DFT results

CaMgS2 (Cmcm); LDA; volume per atom: 21.1 Å^3/atom
InAl2N3 (P-3m1), +0.8% uniaxial strain along [11-20]; r²SCAN; theoretical Eg^dir: 3.460 eV
Na4SeS (Pmmn), 2 + 2 superlattice; PBEsol; bulk elastic modulus: 28 GPa
InAlS2 (Cm); rVV10; volume per atom: 25.1 Å^3/atom
Y3LiAl3Ge2 (P-62m); r²SCAN; volume per atom: 20.0 Å^3/atom
CoRuPd2Si2 (P-4m2); r²SCAN+rVV10; net magnetic moment μ: 0.34 μB/atom
Ga3NSbAs (Cc); PET-OMAD-S (machine-learned potential); bulk elastic modulus: 76 GPa
GaAlN2 (P4/nmm), at 4 GPa; PET-OMat-S (machine-learned potential); volume per atom: 8.9 Å^3/atom
LaAgPt2Al2 (Cccm); PET-OMat-S (machine-learned potential); bulk elastic modulus: 118 GPa
Mg2Sc2Cd3Zn (P-4m2); LDA; enthalpy of formation: -0.35 eV per atom
Zr3S5Se (Cm); HSE06+D3(BJ); theoretical band gap: 1.19 eV
Ga2FeAsS3 (Cm); SevenNet-0 (machine-learned potential) (remark: not the ground state; without LO-TO splitting); maximum zone-center phonon frequency (no LO-TO splitting): 359 cm⁻¹
CaCd5 (P6/mmm), on the lattice of CaAu5; HSE06; density of states within about 0.2 eV of the Fermi energy: 0.346 states/eV per atom
Ag2CdSiS3Se (Cm); HSE06; enthalpy of formation: -0.54 eV per atom
AgAuO2 (Cmcm); HSE06; enthalpy of formation: 0.07 eV per atom
Y3Ga2InN6 (C2/m); HSE06; wavenumber of the lowest-lying optical phonon at the Brillouin zone centre (negative if imaginary): -307.7 cm⁻¹
Cu2MgSiO4 (C2/m); PBE0 (remark: without LO-TO splitting); maximum zone-center phonon frequency (no LO-TO splitting): 797 cm⁻¹
CrHfAs2 (P-3m1), +2% biaxial strain in the (0001) plane, other dimensions held; HSEsol; theoretical band gap: 0.00 eV
CaZn4 (I4/mmm), on the lattice of CaAl4; HSE06; theoretical band gap: 0.00 eV
HgGaAlSeTe3 (P1); HSE06 (remark: without LO-TO splitting); maximum zone-center phonon frequency (no LO-TO splitting): 345 cm⁻¹
Rb3TlCl4 (I4/mmm), +3% biaxial strain in the (100) plane, other dimensions held; r²SCAN; theoretical band gap: 4.30 eV
ScCoNiB2 (I-4m2); r²SCAN; density: 6.094 g/cc; avg. NN distance rNN: 2.126 angstrom; a: 3.432 angstrom; length of lattice vector c: 8.521 angstrom; mean distance between the scandium site and the 16 closest atoms: 2.674 angstrom
VRuAgZn (F-43m); EV93; density of states within about 0.2 eV of the Fermi energy: 0.847 states/eV per atom; mean carrier speed at the Fermi energy: 2.923 10⁵ m/s; near-EF spin polarization: 25.16 %; maximum local spin moment: 1.408 Bohr magnetons
AcZn2VN4 (I-42m), -1% uniaxial strain along [001]; mBEEF; theoretical band gap: 1.47 eV
YInSTe (R3m); optB86b-vdW; theoretical Eg^dir: 1.672 eV
Cs2Sb2STe2Se (P1); PET-MAD-S 1.6 (machine-learned potential); volume per atom: 43.0 Å^3/atom
Ca2Sn2AsP (P4mm); HSE06; density of states within about 0.2 eV of the Fermi energy: 0.201 states/eV per atom
AlGaV2O8 (Cm); r²SCAN+rVV10; formation energy referenced to the C2/m phases of AlVO4 and GaVO4: 5.110 meV/atom
BiSAt (P21/m); rVV10 (remark: without LO-TO splitting); maximum zone-center phonon frequency (no LO-TO splitting): 232 cm⁻¹
SnSi6C (P-42m), -2.4% biaxial strain in the (001) plane; MACE-MPA-0 (machine-learned potential); E_strain: 6.656 meV/atom; average in-plane normal stress (+ tensile, − compressive): -2.360 GPa
Zr2WV3 (R-3m); r²SCAN+rVV10+SOC; volume per atom: 16.8 Å^3/atom
ZrCu2Ge (P63/mmc); MS0; theoretical band gap: 0.00 eV